First-principles data

r²SCAN predicts that the P-4m2 phase of InAlP2 with beryllium substituted for 3.12% of its indium atoms (3.4×10²⁰ dopants per cm³) (ordered alloy, periodic array of neutral dopants, at the undoped r2SCAN lattice) (remark: not checked against measurements) has a change in the Fermi level's distance below the VBM on including SOC (rigid bands of the undoped host holding as many holes) of 0.024 eV.
r²SCAN gives Se-doped InSb (F-43m, 4.5×10²⁰ cm⁻³, 3.12% of Sb sites substituted) (periodic array of neutral dopants, at the undoped r2SCAN+rVV10 lattice) (remark: not checked against measurements) a spin–orbit coupling (SOC) contribution to the Fermi level position above the conduction band bottom for rigid-band filling of the pure host to the same electron density of -0.122 eV.